Simulation summary

1. bare, unpassivated (-111) surface of the monoclinic polymorph of HfO2, surface O atom (bonded to 2 Hf, and to Ti of the adsorbate; 0.1 Å above the adsorbate-free surface's top heavy atom) beside the adsorbed product of the step Ti(OiPr)4 → Ti(OiPr)3* + OiPr*, at a coverage of 0.76/nm²: HSE06 ΔSCF on r2SCAN+rVV10 geometries (remark: its lab check passed, but had no case like this; the product may have lower forms) O 1s binding energy (referenced to the vacuum level of the adsorbate-free surface, calibrated to one measured line) 535.27 eV, EB(O 1s) − EB(substrate O 1s) -0.22 eV